According to r2SCAN+rVV10, Cs2NaGdBr6 [Fm-3m] has an oxidation limit against Na of 3.65 V, a reduction limit against Na of 0.59 V, a capacity for Na of the first step of oxidation of 29 mAh/g, a capacity for Na of the first step of reduction of 87 mAh/g and a width of the voltage window against Na of 3.07 V.
According to r2SCAN+rVV10, Na2LiGdBr6 [R3] (remark: the crystal is unstable) has an oxidation limit against Na of 3.49 V, a reduction limit against Na of 1.53 V and a width of the voltage window against Na of 1.95 V.